First-principles data

| crystal | symmetry | system | functional | remark | result |
|---|---|---|---|---|---|
| β-gallium oxide | - | point defect As<sub>Ga</sub>, octahedral Ga site, charge +2, no free-carrier scattering, 1e20 defects/cm³, averaged over directions | HSE06 (partly with r²SCAN force constants) + T-matrix and Boltzmann transport | the same calculation in r2SCAN missed its lab check on dopants that give free carriers; the defect's scattering is probably a little low | κ<sub>lat</sub> at 300 K with boundary scattering (L = 20 nm) 5.22 W m-1 K-1; κ<sub>lat</sub> at 300 K with boundary scattering (L = 100 nm) 8.28 W m-1 K-1; κ<sub>lat</sub> at 300 K with boundary scattering (L = 1000 nm) 12.4 W m-1 K-1 |
| 4H-SiC | P63mc | Pt on Si's site, 4H polytype, hexagonal (h) Si site, charge +2, no free-carrier scattering, 1e20 defects/cm³, averaged over directions | PBEsol (partly with r²SCAN force constants) + T-matrix and Boltzmann transport | the same calculation in r2SCAN missed its lab check on dopants that give free carriers; the defect's scattering is probably a little low; from a small supercell, whose images affect the defect strongly | κ<sub>lat</sub> at 300 K with boundary scattering (L = 20 nm) 24.6 W m-1 K-1; κ<sub>lat</sub> at 300 K with boundary scattering (L = 100 nm) 52.0 W m-1 K-1; κ<sub>lat</sub> at 300 K with boundary scattering (L = 1000 nm) 80.3 W m-1 K-1 |
| c-boron phosphide | - | point defect Si<sub>P</sub>, charge -1, no free-carrier scattering, 1e20 defects/cm³ | PBEsol (partly with r²SCAN force constants) + T-matrix and Boltzmann transport | the same calculation in r2SCAN missed its lab check on dopants that give free carriers; the change in the bonds probably reaches beyond the atoms calculated | lattice thermal conductivity at 300 K with defect scattering from the mass difference only 489 W m-1 K-1; κ<sub>L</sub> (300 K, defect IFC perturbation only) 447 W m-1 K-1 |
| zinc blende gallium phosphide | - | point defect Si<sub>Ga</sub>, charge +1, no free-carrier scattering | PBEsol (partly with r²SCAN force constants) + T-matrix and Boltzmann transport | the same calculation in r2SCAN missed its lab check on dopants that give free carriers; the defect's scattering is probably a little low | phonon thermal conductivity at 300 K and a defect density of 1 × 10¹⁷ cm⁻³ 96.9 W m-1 K-1; 300 K lattice thermal conductivity at a defect density of 1E18 cm-3 96.4 W m-1 K-1; phonon thermal conductivity at 300 K and a defect density of 1 × 10¹⁹ cm⁻³ 91.6 W m-1 K-1; k<sub>ph</sub> (300 K, defect conc. 1e20 cm⁻³) 66.2 W m-1 K-1; lattice part of the thermal conductivity at 300 K with 1 × 10²¹ defects per cm³ 28.9 W m-1 K-1 |
| c-indium oxide | - | point defect Zr<sub>In</sub>, C2-symmetric In site, charge +1, no free-carrier scattering, 1e20 defects/cm³ | r²SCAN + T-matrix and Boltzmann transport | this method missed its lab check on dopants that give free carriers; the defect's scattering is probably a little low | κ<sub>L</sub> (300 K, defect IFC perturbation only) 13.2 W m-1 K-1 |
| zinc-blende InP | F-43m | Sb on P's site, neutral, 1e20 defects/cm³ | PBEsol (partly with r²SCAN force constants) + T-matrix and Boltzmann transport | the same calculation in r2SCAN missed its lab check | κ<sub>lat</sub> at 300 K with boundary scattering (L = 20 nm) 3.77 W m-1 K-1; κ<sub>lat</sub> at 300 K with boundary scattering (L = 100 nm) 8.07 W m-1 K-1; κ<sub>lat</sub> at 300 K with boundary scattering (L = 1000 nm) 15.0 W m-1 K-1 |
| silicon-I | - | point defect Ti<sub>Si</sub>, neutral | HSE06 (partly with r²SCAN force constants) + T-matrix and Boltzmann transport | the same calculation in r2SCAN missed its lab check; rough, as it's largely extrapolated to long waves; from a small supercell, whose images affect the defect strongly | lattice part of the thermal conductivity at 300 K with 1 × 10²¹ defects per cm³ 28.1 W m-1 K-1 |
| wurtzite aluminum nitride | - | point defect Sb<sub>Al</sub>, charge +2, no free-carrier scattering, 1e20 defects/cm³, averaged over directions | PBEsol (partly with r²SCAN force constants) + T-matrix and Boltzmann transport | the same calculation in r2SCAN missed its lab check on dopants that give free carriers; the defect's scattering is probably a little low | κ<sub>L</sub> (300 K, defect IFC perturbation only) 234 W m-1 K-1 |
| wurtzite gallium nitride | P6<sub>3</sub>mc | point defect Co<sub>Ga</sub>, charge -1, 3 unpaired electrons, no free-carrier scattering, averaged over directions | r²SCAN + T-matrix and Boltzmann transport | this method missed its lab check on dopants that give free carriers; the defect's scattering is probably a little low; leaves out scattering by the defect's spin or reorientation | phonon thermal conductivity at 300 K and a defect density of 1 × 10¹⁷ cm⁻³ 240 W m-1 K-1; 300 K lattice thermal conductivity at a defect density of 1E18 cm-3 240 W m-1 K-1; phonon thermal conductivity at 300 K and a defect density of 1 × 10¹⁹ cm⁻³ 233 W m-1 K-1; k<sub>ph</sub> (300 K, defect conc. 1e20 cm⁻³) 189 W m-1 K-1; lattice part of the thermal conductivity at 300 K with 1 × 10²¹ defects per cm³ 95.6 W m-1 K-1 |
| zinc-blende GaAs | F-43m | Ta on Ga's site, neutral, 2 unpaired electrons | r²SCAN + T-matrix and Boltzmann transport | this method missed its lab check; leaves out scattering by the defect's spin or reorientation | phonon thermal conductivity at 300 K and a defect density of 1 × 10¹⁷ cm⁻³ 42.5 W m-1 K-1; 300 K lattice thermal conductivity at a defect density of 1E18 cm-3 42.1 W m-1 K-1; phonon thermal conductivity at 300 K and a defect density of 1 × 10¹⁹ cm⁻³ 38.7 W m-1 K-1; k<sub>ph</sub> (300 K, defect conc. 1e20 cm⁻³) 26.0 W m-1 K-1; lattice part of the thermal conductivity at 300 K with 1 × 10²¹ defects per cm³ 10.8 W m-1 K-1 |
| α-alumina | R-3c | point defect Mn<sub>Al</sub>, charge -1, 5 unpaired electrons, no free-carrier scattering, 1e20 defects/cm³, averaged over directions | HSE06 (partly with r²SCAN force constants) + T-matrix and Boltzmann transport | the same calculation in r2SCAN missed its lab check on dopants that give free carriers; the defect's scattering is probably a little low; leaves out scattering by the defect's spin or reorientation | κ<sub>lat</sub> at 300 K with boundary scattering (L = 20 nm) 11.1 W m-1 K-1; κ<sub>lat</sub> at 300 K with boundary scattering (L = 100 nm) 17.6 W m-1 K-1; κ<sub>lat</sub> at 300 K with boundary scattering (L = 1000 nm) 25.8 W m-1 K-1 |
| periclase (magnesium oxide) | - | point defect Cl<sub>O</sub>, charge +1, no free-carrier scattering, 1e20 defects/cm³ | HSE06 (partly with r²SCAN force constants) + T-matrix and Boltzmann transport | the same calculation in r2SCAN missed its lab check on dopants that give free carriers; the defect's scattering is probably a little low | κ<sub>lat</sub> at 300 K with boundary scattering (L = 20 nm) 16.4 W m-1 K-1; κ<sub>lat</sub> at 300 K with boundary scattering (L = 100 nm) 26.0 W m-1 K-1; κ<sub>lat</sub> at 300 K with boundary scattering (L = 1000 nm) 35.6 W m-1 K-1 |
| ZnInGaO<sub>4</sub> (indium gallium zinc oxide) | R3m | point defect Li<sub>i</sub>, ordered model, charge +1, no free-carrier scattering, 1e20 defects/cm³ | HSE06 (partly with r²SCAN force constants) + T-matrix and Boltzmann transport | the same calculation in r2SCAN missed its lab check on dopants that give free carriers; the defect's scattering is probably a little low; the real, disordered material conducts heat much less well | in-plane (⊥ c) lattice thermal conductivity at 300 K 24.3 W m-1 K-1; lattice contribution to the thermal conductivity in the c direction at 300 K 18.3 W m-1 K-1 |
| cubic diamond (carbon) | - | point defect S<sub>C</sub>, charge +1, 1 unpaired electron, no free-carrier scattering | PBEsol (partly with r²SCAN force constants) + T-matrix and Boltzmann transport | the same calculation in r2SCAN missed its lab check on dopants that give free carriers; leaves out scattering by the defect's spin or reorientation; from a small supercell, whose images affect the defect strongly; the force constants are rough | phonon thermal conductivity at 300 K and a defect density of 1 × 10¹⁷ cm⁻³ 2290 W m-1 K-1; 300 K lattice thermal conductivity at a defect density of 1E18 cm-3 2100 W m-1 K-1; phonon thermal conductivity at 300 K and a defect density of 1 × 10¹⁹ cm⁻³ 1380 W m-1 K-1; k<sub>ph</sub> (300 K, defect conc. 1e20 cm⁻³) 529 W m-1 K-1 |
| rutile tin dioxide | P4<sub>2</sub>/mnm | point defect Fe<sub>i</sub>, charge +3, 5 unpaired electrons, no free-carrier scattering, 1e20 defects/cm³ | PBEsol (partly with r²SCAN force constants) + T-matrix and Boltzmann transport | the same calculation in r2SCAN missed its lab check on dopants that give free carriers; the defect's scattering is probably a little low; leaves out scattering by the defect's spin or reorientation; rough, as an atom is too loosely held to be harmonic | in-plane (⊥ c) lattice thermal conductivity at 300 K 18.7 W m-1 K-1; lattice contribution to the thermal conductivity in the c direction at 300 K 29.1 W m-1 K-1 |